DFT results

According to r²SCAN, Sc3Hf2ZrRu3Ir3 [Imm2, orthorhombic] (biaxially strained by -0.75% in the (010) plane) has a volume of 16.7 Å³ per atom.